First-principles data

At the PBE level, BaO6RuSrTi (space group I-4m2, #119) shows a mean density of states in a window of roughly ±0.4 eV centred on E_F of 0.286 states/eV per atom, a DOS spin polarization near E_F of -52.98 % and a highest spin moment of any atom of 1.061 μB.

According to PET-OMAD-S (machine-learned potential), GaLuN3Sc (space group I4mm, #107) has a ΔE_f of -1.21 eV per atom.